Simulation summary

- Al4PtRu3 (Pmmm, #47), Ge substitutional on Al (next to 6 Al, 2 Pt and 6 Ru), 1/16 substitution: r2SCAN+D3(BJ)-ATM+SOC density of states within about 0.4 eV of the Fermi energy 0.438 states/eV per atom
- Ni4Ta3 (I4/mmm, #139), (100) facet, slab thickness = 7.8 Å: HSE work function Φ 4.0 eV
- La2AgP2O (C2/m), (110) surface, 4.0 Å film: HSE mean nearest-neighbour (NN) spacing 2.341 Å, distance between the top and bottom atomic planes of the slab 2.692 Å, shortest interatomic distance d_min 2.212 Å
- Ni3Mn3PtFe (Pm, #6): r²SCAN (remark: doubtful: the cells may differ in a second way, such as a distortion that only some of them made, so their differences needn't come from the stated change) magnetic moment per atom 2.0 μ_B/atom
- Pd2Nb (I4/mmm, #139), (110) facet, slab thickness = 4.7 Å: r²SCAN mean nearest-neighbour (NN) spacing 2.608 Å, distance between the top and bottom atomic planes of the slab 2.243 Å, shortest interatomic distance d_min 2.608 Å
- Rh3Cr (Pm-3m, #221), (111) facet, slab thickness = 4.3 Å: LDA work function Φ 5.3 eV
- TaHf3O (R-3m, #166): OFR2 density of states within about 0.4 eV of the Fermi energy 0.589 states/eV per atom
- Sc3Si5 (P1): r²SCAN unit-cell edge length a 5.327 Å, lattice constant b 6.913 Å, c lattice constant 8.430 Å
- PbTe2 (Pnnm), (100) surface, 9.2 Å film: HSE calculated E_gap 0.0 eV
- GaAlCu2O4 (Imm2, #44): WC (remark: doubtful: it includes the strain energy of another functional's geometry) mixing energy relative to CuAlO2 and CuGaO2 in the P63/mmc structure 7.834 meV/atom
- GdCuGa3 (I4mm), (100) surface, 4.1 Å film: r²SCAN work function Φ 4.4 eV
- VTaO5 (Pmc21, #26), neutral vanadium antisite on the Ta site, relative to the pure elements, supercell of 28 atoms: SCAN+rVV10 (remark: doubtful: it includes the strain energy of another functional's geometry) defect formation energy 1.6 eV
- Pd3Te2Se2 (Cm, #8): rVV10 V/N 23 Å^3/atom
- IrTi2 (I4/mmm, #139): GGA-PBEsol E_f -0.7 eV per atom
- Zn2Ni3Mn (P-3m1, #164), (10-10) facet, slab thickness = 7.0 Å: HSE12 (remark: doubtful: it includes the strain energy of another functional's geometry) surface energy γ 1.8 J/m^2
- ScNbSi (P4/nmm): LDA density of states within about 0.2 eV of the Fermi energy 0.992 states/eV per atom
- Zn2SnAs3 (Cc), (010) surface, 12.2 Å film: r²SCAN surface energy γ 0.7 J/m^2
- CaSr2Ba8 (P-1, #2), neutral missing Ba atom (next to 7 Ba and 1 Sr), relative to the pure elements, supercell of 33 atoms: GGA-PBEsol defect formation energy 0.9 eV
- Mg2Sc2Ir4B (I4/mmm), (101) surface, 9.4 Å film: HSE work function Φ 4.0 eV
- TiMo2W3PtAl (P1): r²SCAN speed of sound (shear waves, polycrystal) 2.848 km s⁻¹, Debye temperature derived from elastic moduli 380.4 K
- OsSc6Te2 (P-62m, #189): SG4 density of states within about 0.4 eV of the Fermi energy 0.951 states/eV per atom
- Bi2FeZr3Sc3 (P-62m, #189), neutral missing Sc atom, cell size N_atoms = 27: optB88-vdW density of states within about 0.4 eV of the Fermi energy 1.075 states/eV per atom
- PtCaBa (P4/nmm, #129), (001) facet, slab thickness = 16.1 Å: GGA-PBEsol density of states within about 0.2 eV of the Fermi energy 0.393 states/eV per atom
- Al9Cu4Ni2 (P-3m1, #164), Zn substitutional on Cu (next to 8 Al and 3 Ni), 1/12 substitution: vdW-DF2 density of states within about 0.4 eV of the Fermi energy 0.284 states/eV per atom